{"compound": "the product complex of the gas-phase ligand exchange Ir(acac)(cod) + SiH3N(CH3)2 → Ir(N(CH3)2)(cod) + SiH3OC(CH3)(CHC(CH3)(O))", "system": "singlet; acac: acetylacetonate, cod: 1,5-cyclooctadiene", "method": "ωB97X-D3(BJ)", "Mayer bond order of the longer additional Ir-H bond between the two reactants": 0.36, "total Hirshfeld charge of the reactant 1 fragment [e]": 0.02}